Calculated properties

| crystal | system | method | remark | Fermi-level-referenced Al 2p binding energy (calibrated with one measured line) [eV] |
|---|---|---|---|---|
| Ti3AlC(001)–amorphous HfO2–Ti3AlC(001) junction | Al atom (bonded to 1 C at 2.17 Å, 5 Ti at 2.90 to 3.06 Å and 1 Hf at 3.33 Å; bonded to the added C; in the electrode's outer plane) at C on O's site (0.4 Å outside the electrode's outer plane) in a stack | LAK ΔSCF on r²SCAN geometries | atoms' shifts narrowly missed their lab check; one small model of the interface; includes a wider rearrangement of the stack; atoms move off their sites; the stack's own moments are left out | 72.60 |